NaTiO(PO4) (Pna21) / r²SCAN / average electron effective mass: 14.00 m_e
PbNiMo2O8 (P-3m1) / r2SCAN+U / average electron effective mass: 2.20 m_e
C10H14GeN6O4 (C2/c) / r2SCAN+rVV10 / average electron effective mass: 3.50 m_e
Ca7CoN6 (Pbcn) / r²SCAN / average electron effective mass: 5.20 m_e
FrYSe4 (P4/nbm) / r2SCAN+rVV10 / average electron effective mass: 0.50 m_e
TaVO4 (P21/c) / r2SCAN+U / average electron effective mass: 2.50 m_e
K2GeSeS2 (C2/m) / r2SCAN+rVV10 / average electron effective mass: 0.96 m_e
orthorhombic KAlO2 / r²SCAN / average electron effective mass: 0.44 m_e
MnTa4Se8 (F-43m) / r²SCAN / average electron effective mass: 1.70 m_e
BaSb2O6 (Fddd) / r²SCAN / average electron effective mass: 0.44 m_e
SrAgBiSe3 (P21/m) / r2SCAN+rVV10 / average electron effective mass: 0.30 m_e
CsRbPtSe2 (Imm2) / r2SCAN+rVV10 / average electron effective mass: 0.84 m_e